First-principles data

Calculations on the reaction OH* + OctPO3H2 → C8H18O3P* + H2O (OctPO3H2 = octylphosphonic acid) on methylated a-SiO2 slab modeling SiOCH, bearing 2.8 Si-CH3 groups and 1.4 OH groups per nm² (in-plane cell area 2.90 nm², pressure of the gas 10 Pa) with transition-state theory on r²SCAN+rVV10 (remark: this method missed its lab check on sticking probabilities; one patch of a glass that a learned potential made; the slab may have a lower form) yield a log10 of the net rate per site in s⁻¹ at 150 °C, ignoring competing reactions of 2.2, a log10 of the net rate per site in s⁻¹ at 250 °C, ignoring competing reactions of 1.0, a log10 of the net rate per site in s⁻¹ at 350 °C, ignoring competing reactions of 0.0 and a log10 of the net rate per site in s⁻¹ at 450 °C, ignoring competing reactions of -0.7.

Calculations on the reaction HfCl4 → HfCl3* + Cl* at a full inhibitor layer of acetic acid (bound by AcOH + OH* → C2H3O2* + H2O; 5.7 per nm²), less one molecule per cell, on wurtzite CoO(0001) with 5.7 bridging OH per nm² (a model of cobalt's native oxide) (1.40 nm² cell, gas at 10 Pa) with transition-state theory on optB88-vdW//r²SCAN+rVV10 (remark: not checked against measurements; from a constrained structure, not a true saddle; other bonds change too; the product can fall back, so it assumes a further step that takes 1 s; this method nearly closes the oxide's gap; with estimated vibrations) yield a log10 of the net rate per site in s⁻¹ at 150 °C, ignoring competing reactions of -4.4, a log10 of the net rate per site in s⁻¹ at 250 °C, ignoring competing reactions of -3.4 and a log10 of the net rate per site in s⁻¹ at 350 °C, ignoring competing reactions of -2.7.

With transition-state theory on rev-vdW-DF2//r²SCAN+rVV10, we obtain for the reaction thiophene → C4H4S* (with its ring open) on bare TiN(100) (1.16 nm² cell, gas at 10 Pa) (remark: this method missed its lab check on sticking probabilities; the product can fall back, so it assumes a further step that takes 1 s) a log10 of the net rate per site in s⁻¹ at 150 °C, ignoring competing reactions of -7.4, a log10 of the net rate per site in s⁻¹ at 250 °C, ignoring competing reactions of -8.5, a log10 of the net rate per site in s⁻¹ at 350 °C, ignoring competing reactions of -9.2 and a log10 of the net rate per site in s⁻¹ at 450 °C, ignoring competing reactions of -9.7.

With transition-state theory on HSE06-D3(BJ)//r²SCAN+rVV10, we obtain for the reaction MoCl5 → MoCl4* + Cl* at a full inhibitor layer of (dimethylamino)dimethyl(octyl)silane (bound by SiMe2(nOct)(NMe2) + H* → SiC10H23* + C2H7N; 2.7 per nm²), less one molecule per cell, on a-Al2O3 slab with 7.2 surface OH per nm² (in-plane cell area 1.11 nm², pressure of the gas 10 Pa) (remark: not checked against measurements; energies may be too low, as the slab itself rearranged; from a constrained structure, not a true saddle; in the adsorbed product the ligand only bridges to the surface; one patch of a glass that a learned potential made; the product can fall back, so it assumes a further step that takes 1 s; the slab has a lower form; the top may be a constrained point on the way into the layer; with estimated vibrations) a log10 of the net rate per site in s⁻¹ at 250 °C, ignoring competing reactions of -3.5, a log10 of the net rate per site in s⁻¹ at 400 °C, ignoring competing reactions of -5.8 and a log10 of the net rate per site in s⁻¹ at 550 °C, ignoring competing reactions of -7.2.

Calculations on the reaction MoCl5 → MoCl4* + Cl* at a full inhibitor layer of (dimethylamino)trimethylsilane (bound by SiMe3(NMe2) + H* → SiC3H9* + C2H7N; 2.5 per nm²) on a-HfO2 slab with 6.7 surface OH per nm² (in-plane cell area 1.19 nm², pressure of the gas 10 Pa) with transition-state theory on r²SCAN+rVV10 (remark: not checked against measurements; one patch of a glass that a learned potential made; the product can fall back, so it assumes a further step that takes 1 s; with estimated vibrations) yield a log10 of the net rate per site in s⁻¹ at 250 °C, ignoring competing reactions of -15.9, a log10 of the net rate per site in s⁻¹ at 400 °C, ignoring competing reactions of -15.4 and a log10 of the net rate per site in s⁻¹ at 550 °C, ignoring competing reactions of -15.1.

Calculations on the reaction Hf(OiPr)4 → C12H27HfO4* + H* (by C-H scission; Hf(OiPr)4 = tetraisopropoxohafnium) at a full inhibitor layer of aniline (bound by aniline → C6H6N* + ½ H2; 1.9 per nm²) on bare Ru(0001) (1.57 nm² cell, gas at 10 Pa) with transition-state theory on rev-vdW-DF2//r²SCAN+rVV10 (remark: not checked against measurements; an unconfirmed saddle; assumes that the H is carried off; with estimated vibrations) yield a log10 of the net rate per site in s⁻¹ at 150 °C, ignoring competing reactions of 2.0, a log10 of the net rate per site in s⁻¹ at 250 °C, ignoring competing reactions of 3.0 and a log10 of the net rate per site in s⁻¹ at 350 °C, ignoring competing reactions of 1.9.

With transition-state theory on rev-vdW-DF2//r²SCAN+rVV10, we obtain for the reaction N-H* + Mo(NtBu)2(NMe2)2 → N-Mo(NtBu)2(NMe2)* + HNMe2 (Mo(NtBu)2(NMe2)2 = bis(tert-butylimido)bis(dimethylamido)molybdenum) on amorphous Si3N4 with 4.3 NH2 and 4.3 NH per 100 Å² of surface (in-plane cell area 2.33 nm², pressure of the gas 10 Pa) (remark: this method missed its lab check on sticking probabilities; its edge-sharing tetrahedra may be unusually reactive; one patch of a glass that a learned potential made; the slab has a lower form) a log10 of the net rate per site in s⁻¹ at 150 °C, ignoring competing reactions of -2.8, a log10 of the net rate per site in s⁻¹ at 250 °C, ignoring competing reactions of -3.2, a log10 of the net rate per site in s⁻¹ at 350 °C, ignoring competing reactions of -3.5 and a log10 of the net rate per site in s⁻¹ at 450 °C, ignoring competing reactions of -3.7.

Calculations on the reaction HfCp2Cl2 → Hf(C5H5)2Cl* + Cl* (HfCp2Cl2 = dichlorobis(cyclopentadienyl)hafnium) on clean tungsten (110) surface (in-plane cell area 1.13 nm², pressure of the gas 10 Pa) with transition-state theory on r²SCAN+rVV10 (remark: this method missed its lab check on sticking probabilities; an upper limit; no saddle was found; the adsorbed molecule has a nearly broken bond) yield a log10 of the net rate per site in s⁻¹ at 150 °C, ignoring competing reactions of 4.1, a log10 of the net rate per site in s⁻¹ at 250 °C, ignoring competing reactions of 4.1, a log10 of the net rate per site in s⁻¹ at 350 °C, ignoring competing reactions of 4.0 and a log10 of the net rate per site in s⁻¹ at 450 °C, ignoring competing reactions of 4.0.

Calculations on the reaction SiH2(NEt2)2 → SiH(NEt2)2* + H* (SiH2(NEt2)2 = bis(diethylamino)silane) at a full inhibitor layer of butanethiol (bound by BuSH → C4H9S* + ½ H2; 5.9 per nm²), less one molecule per cell, on bare Mo(110) (1.54 nm² cell, gas at 10 Pa) with transition-state theory on optB88-vdW//r²SCAN+rVV10 (remark: not checked against measurements; from a constrained structure, not a true saddle; the final products' energy is unknown; with estimated vibrations) yield a log10 of the net rate per site in s⁻¹ at 150 °C, ignoring competing reactions of -55.2, a log10 of the net rate per site in s⁻¹ at 250 °C, ignoring competing reactions of -45.3 and a log10 of the net rate per site in s⁻¹ at 350 °C, ignoring competing reactions of -38.5.

With transition-state theory on rev-vdW-DF2//r²SCAN+rVV10, we obtain for the reaction C3H7Cl2Si* → C3H7* + Cl2Si* at a full inhibitor layer of trichloro(propyl)silane (bound by Si(nPr)Cl3 → SiC3H7Cl2* + Cl*; 2.0 per nm²) on bare Cu(111) (1.48 nm² cell) (remark: r2SCAN+rVV10 missed its lab check on layers' densities and losses; an unconfirmed saddle; the product can fall back, so it assumes a further step that takes 1 s; the products may lie far above their lowest places; with estimated vibrations) a log10 of the net rate per site in s⁻¹ at 150 °C, ignoring competing reactions of -17.5, a log10 of the net rate per site in s⁻¹ at 250 °C, ignoring competing reactions of -14.1, a log10 of the net rate per site in s⁻¹ at 350 °C, ignoring competing reactions of -11.9 and a log10 of the net rate per site in s⁻¹ at 450 °C, ignoring competing reactions of -10.2.